{"formula": "In7FeP8", "sg": "Fmm2, No. 42", "case": "near configuration", "xc": "OFR2", "remark": "doubtful: it includes the strain energy of another functional's geometry", "interaction energy of the pair (negative for attraction) [eV]": 0.127}
{"formula": "PdSi7O16", "sg": "P1, No. 1", "case": "far configuration", "xc": "SevenNet-l3i5 (machine-learned potential)", "remark": "doubtful: the cells may differ in a second way, such as a distortion that only some of them made, so their differences needn't come from the stated change", "interaction energy of the pair (negative for attraction) [eV]": -0.021}